Simulation summary

compound & space group & case & theory & remark & ΔE_f [eV/atom] \\
\hline
ordered BaZr0.5Ti0.5O3 & Fm-3m, #225 & - & LDA & - & -3.6 \\
Mo3ReS5Te3 & Pm, #6 & - & r²SCAN & doubtful: it includes the strain energy of another functional's geometry & -0.5 \\
Bi2Sb4Te9 & C2/m, #12 & - & PBE+D3(BJ) & - & -0.2 \\
Al2BN3 & - & isolated sheet & revPBE+D3(BJ) & - & -0.7 \\
SrCa2Ga3Ge3H3 & R3 & - & r²SCAN & - & -0.5 \\
Mn-Rh compound MnRh & Pm-3m, #221 & - & PBE & doubtful: it includes the strain energy of another functional's geometry & -0.2 \\
ZrSSe & P3m1, #156 & - & rev-vdW-DF2 & - & -1.6 \\
Hf2SnGeSi4O16 & P-4m2 & - & PBE & - & -2.6 \\